First-principles data

1. fluorite CdF2 (Fm-3m), -2.4% biaxial strain in the (001) plane: DFT-PBE energy relative to the unstrained cell 9.219 meV/atom, mean in-plane stress, positive in tension -4.368 GPa